Calculated properties

HSE06 gives Tc on Al's site in wurtzite AlN (P63mc) (charge -1, spin 5/2, about C3v symmetry, nucleus: Al with 4 N at 1.85 to 1.90 Å, 3.07 Å from the atom with the most spin, mean of 3 alike) (remark: the isotropic part lacks core polarization) a smallest-magnitude principal value of the ²⁷Al hyperfine tensor of 1.61 MHz, a principal ²⁷Al hyperfine coupling of second-largest magnitude of 2.25 MHz and a largest-magnitude principal component of A(²⁷Al) of 3.27 MHz.